r2SCAN+rVV10 run on cubic Pt(111)/cubic CeO₂(111) junction, fit 3 finished: closest atomic contact across the interface = 2.04 angstrom, interface dipole = 1.20 eV
r2SCAN+rVV10 run on P63/mmc Ru(10-11) on R-3c Al2O3(11-23), fit 2 finished: closest atomic contact across the interface = 2.13 angstrom, interface dipole = 1.23 eV
r2SCAN+rVV10 run on hexagonal Mg(101̄1)/monoclinic Ga₂O₃(100) junction finished: closest atomic contact across the interface = 1.97 angstrom, interface dipole = 0.0484 eV
r2SCAN+rVV10 run on cubic Cu(111)/cubic GaSb(111)B junction, fit 3 finished: closest atomic contact across the interface = 2.44 angstrom, interface dipole = -0.0715 eV
r2SCAN+rVV10 run on cubic TiN(100)/orthorhombic YAlO₃(001) junction finished: closest atomic contact across the interface = 2.02 angstrom, interface dipole = -0.223 eV
r2SCAN+rVV10 run on cubic PdSb₂(100)/cubic KH(100) junction finished: closest atomic contact across the interface = 3.50 angstrom, interface dipole = 1.15 eV
r2SCAN+rVV10 run on cubic Al(100)/monoclinic La₂Si₂O₇(100) junction finished: closest atomic contact across the interface = 1.79 angstrom, interface dipole = 1.09 eV
r2SCAN+rVV10 run on tetragonal BaO₂(001)/cubic Cu₃TaSe₄(100) junction finished: closest atomic contact across the interface = 1.89 angstrom
r2SCAN+rVV10 run on orthorhombic YGe(010)/orthorhombic CaB₂O₄(001) junction finished: closest atomic contact across the interface = 2.32 angstrom, interface dipole = 0.950 eV
r2SCAN+rVV10 run on Fm-3m Pt(100) on Pnma SrHfO3(010) finished: closest atomic contact across the interface = 2.08 angstrom, interface dipole = 1.47 eV
r2SCAN+rVV10 run on cubic Al(100)/orthorhombic SrZrO₃(010) junction, fit 3 finished: closest atomic contact across the interface = 1.85 angstrom, interface dipole = 1.87 eV
r2SCAN+rVV10 run on cubic LiCl(100)/tetragonal NiSi₃P₄(100) junction, fit 2 finished: closest atomic contact across the interface = 2.73 angstrom, interface dipole = 0.0565 eV
r2SCAN+rVV10 run on tetragonal RuO₂(101)/rhombohedral LaAlO₃(0001) junction, fit 4 finished: closest atomic contact across the interface = 2.04 angstrom, interface dipole = 1.88 eV
r2SCAN+rVV10 run on cubic Ti₂C(110)/cubic BaZrO₃(110) junction, fit 2 finished: closest atomic contact across the interface = 2.10 angstrom, interface dipole = 1.12 eV
r2SCAN+rVV10 run on Im-3m Na(100) on P42/mnm MgSb2O6(100) finished: closest atomic contact across the interface = 2.18 angstrom, interface dipole = -3.31 eV
r2SCAN+rVV10 run on cubic Al(110)/tetragonal SnF₄(001) junction, fit 2 finished: closest atomic contact across the interface = 1.69 angstrom, interface dipole = -2.63 eV